Computed values

PF3* dissociation to PF2* + F* at the (211) surface of rhodium by rev-vdW-DF2 → d(F–P) at the transition state for the bond being cleaved 2.14 Å, TS imaginary mode frequency with a frozen slab (absolute value) 166 cm^-1, net atomic Bader charges summed over the adsorbate in the transition state -0.34 e, ZPE difference between transition state and initial state -0.04 eV